Calculated properties

Calculations on a Si vacancy (V_Si) near the interface of SiO₂ with the polar basal faces of 4H-SiC (interface 1: SiO₂ on the (0001) Si-polar face of 4H-SiC, site 5.8 Å into the 4H-SiC, 4 C neighbours) with HSE06 (remark: one site in one model; the defect moves or rebonds away from this site; this method missed its lab check) yield a +2/+1 trap level above the valence band edge of 4H-SiC of 1.35 eV, an E_C − ε(+2/+1) of 4H-SiC of 1.79 eV, a (+2/+1) charge transition level above the VBM of amorphous SiO₂ of 3.44 eV, an energy from the +2/+1 transition level up to the amorphous SiO₂ CBM of 4.04 eV, a +1/0 trap level above the valence band edge of 4H-SiC of 1.97 eV and an E_C − ε(+1/0) of 4H-SiC of 1.16 eV.